Computed values

SCAN+rVV10 run on Nb2TiZr2N5 (R3m, rhombohedral) finished: density of states within about 0.2 eV of the Fermi energy = 0.370 states/eV per atom
AM05 run on MnPt2Sn (Fm-3m) (remark: doubtful: it includes the strain energy of another functional's geometry) finished: E_f = -0.28 eV/atom